DFT results

According to r²SCAN, Ga2RhHf (space group Cmcm, no. 63) has an abs. cross section per particle volume (small sphere in water, 400–700 nm) of 15 μm²/μm³ and an abs. cross section per particle volume (small sphere in water, 700–1350 nm) of 5.0 μm²/μm³.
According to r²SCAN, Zn5Pd2Mg (space group Pbam, no. 55) has a Pd 4d projected DOS at the Fermi level (states/eV per Pd atom) of 0.14 and a Zn 3d projected DOS at the Fermi level (states/eV per Zn atom) of 0.006.
According to r2SCAN+rVV10, Ba2TeS (space group Pmmn, no. 59) has a m_e* along b of 0.34 mₑ, an a-axis electron effective mass of 0.46 mₑ and a c-axis electron effective mass of 0.56 mₑ.
According to HSE06, BaCd(SeO3)2 (space group Pnma) has a calculated energy gap of 4.64 eV.
According to r²SCAN, Ag2Mg2Ca (space group I4/mmm, no. 139) has a spectral width of the hyperbolic regime of 0.00 eV and a mean imaginary part of the interband dielectric function from 800 to 2500 nm of 38.
At the r²SCAN level, GaIr2Mg2 (space group Immm, no. 71) shows a bulk modulus of 128 GPa.
At the r2SCAN shifted to the HSE06 gap level, Rb2KPaF8 (space group I-4m2) shows a long-wavelength index of refraction of 1.48, a high-frequency dielectric constant ε_∞ of 2.18, a n(589 nm) of 1.49, a long-wavelength birefringence of 0.000, an optical birefringence at 589 nm of 0.000 and an Abbe no. of 65.
At the r2SCAN+rVV10 level, Cu2AgRbBr4 (space group I222, no. 23) shows an occupation n_4p per Rb atom of 6.0, an occupied Rb 4p band centre relative to the VBM of -10.68 eV, an occupation n_4d per Ag atom of 9.9, an occupied Ag 4d band centre relative to the VBM of -3.00 eV, an occupation n_3d per Cu atom of 9.8 and an occupied Cu 3d band centre relative to the VBM of -1.33 eV.
At the r²SCAN level, C40 titanium disilicide (space group P6222, no. 180) shows a density of states at the Fermi level of 0.39 per eV per atom.
According to r²SCAN, Au2Ba2Ge (space group C2/m, no. 12) has an unscreened Drude plasma frequency ħω_p of 2.09 eV, a lowest bare plasma energy over all polarisations of 1.04 eV, an energy of the lowest-lying plasmon of 2.83 eV, a spectral width of the transmission window above the plasmon of 0.00 eV, a plasmonic quality factor −ε_1/ε_2 at 633 nm of 0.25 and a solar energy absorption of an opaque layer of 50 %.
According to r²SCAN, Rh12Ti3Sc (space group P4/mmm, no. 123) has a stiffness coefficient c11 of 347 GPa, a stiffness coefficient c12 of 184 GPa, a stiffness coefficient c13 of 182 GPa, a stiffness coefficient c33 of 345 GPa, a stiffness coefficient c44 of 160 GPa and a stiffness coefficient c66 of 166 GPa.
At the HSE06 level, Sr5Si2N6 (space group C2/m, no. 12) shows a calculated energy gap of 3.00 eV.
According to r2SCAN+rVV10, NbTl2I4Br2 (space group C2/m, no. 12) has a magnitude of the Nb spin magnetic moment with spin-orbit coupling of 0.65 μB.
At the r2SCAN+rVV10 level, Sn6As2Se3S (space group C2/m, no. 12) shows an average Bader volume of Sn of 22.5 Å^3, an average Bader volume of As of 26.7 Å^3, an average Bader volume of Se of 28.8 Å^3 and an average Bader volume of S of 26.1 Å^3.
According to r2SCAN+rVV10, In2AgCsCl8 (space group R-3, no. 148) has a mean atomic volume of 28.6 Å3/atom.
At the r2SCAN+rVV10 level, CuYBaTe3 (space group Cmcm, no. 63) shows a zz component of the Ba electric-field-gradient tensor in its principal axis system of -2.25 ×10²¹ V/m², an asymmetry parameter η of the Ba EFG tensor of 0.73, an absolute value of eQV_zz/h at the barium nucleus of 12.9 MHz, a highest Ba NQR frequency of 6.99 MHz, a zz component of the Y electric-field-gradient tensor in its principal axis system of -0.87 ×10²¹ V/m² and an asymmetry parameter η of the Y EFG tensor of 0.44.